Calculated properties

compound & symmetry & theory & result \\
\hline
BaSO$_{4}$ & I4$_{1}$/amd, #141 & DFT-r2SCAN & hole mass (in the ab plane) 2.8 m_e; hole mass (along c) 2.6 m_e \\
K4SnAs2F14 & P-1 & DFT-r2SCAN & hole mass (at 8° from [110]) 8.7 m_e \\
K$_{4}$VS$_{4}$ (potassium vanadium sulfide) & P4$_{2}$/nmc, #137 & r2SCAN+rVV10 & hole mass (in the ab plane) 12 m_e; hole mass (along c) 11 m_e \\
K$_{2}$NiCl$_{2}$F$_{2}$ & C2/m, #12 & r2SCAN+U & hole mass (along b) 4.0 m_e; hole mass (at 11° from [10−1]) 4.7 m_e; hole mass (at 25° from [101]) 10 m_e \\
Cu$_{2}$CdI$_{2}$Br$_{2}$ & P2, #3 & r2SCAN+rVV10 & hole mass (at 12° from [101]) 1.3 m_e; hole mass (along b) 1.8 m_e; hole mass (at 11° from [10−1]) 3.3 m_e \\
Cs$_{2}$RhBr$_{2}$F$_{4}$ & I4/mmm, #139 & r2SCAN+rVV10 & hole mass (in the ab plane) 3.4 m_e; hole mass (along c) 1.6 m_e \\
RbPoO$_{2}$(OH) & P-1, #2 & DFT-r2SCAN & hole mass (at 7° from the normal to the ab plane) 1.4 m_e; hole mass (at 19° from b) 2.4 m_e; hole mass (at 21° from a) 5.7 m_e \\
Ra(OH)Cl & Pnma, #62 & DFT-r2SCAN & hole mass (along b) 3.3 m_e; hole mass (along c) 3.5 m_e; hole mass (along a) 5.9 m_e \\
K$_{2}$Ni$_{3}$Se$_{4}$ (potassium nickel selenide) & Fmmm, #69 & DFT-r2SCAN & hole mass (along b) 0.98 m_e; hole mass (along a) 1.0 m_e; hole mass (along c) 26 m_e \\
Cs$_{4}$YF$_{7}$ (cesium yttrium fluoride) & C2/m, #12 & DFT-r2SCAN & hole mass (along b) 8.6 m_e \\
AgMnF₄ & I4₁md, No. 109 & r2SCAN+U & hole mass (in the ab plane) 2.9 m_e; hole mass (along c) 4.4 m_e \\
Li$_{2}$Sr$_{3}$Si$_{2}$ (lithium strontium silicide) & Pbcm, #57 & DFT-r2SCAN & hole mass (along c) 0.37 m_e; hole mass (along b) 1.1 m_e; hole mass (along a) 1.3 m_e \\
CsLiTiS$_{3}$ (cesium lithium titanium sulfide) & Cmcm, #63 & DFT-r2SCAN & hole mass (along c) 0.50 m_e; hole mass (along b) 1.2 m_e; hole mass (along a) 14 m_e \\
Cs$_{2}$(HF)(HF$_{2}$)Cl & Fmm2, #42 & DFT-r2SCAN & hole mass (along b) 4.0 m_e; hole mass (along a) 11 m_e \\
MnAl$_{2}$I$_{6}$Cl$_{2}$ & C2/m, #12 & r2SCAN+U+rVV10 & hole mass (at 18° from [10−1]) 1.3 m_e; hole mass (along b) 2.5 m_e; hole mass (at 20° from [101]) 8.6 m_e \\
Li$_{7}$Ni$_{5}$O$_{12}$ (lithium nickel oxide) & C2, #5 & r2SCAN+U & hole mass (along a) 3.4 m_e; hole mass (along b) 18 m_e \\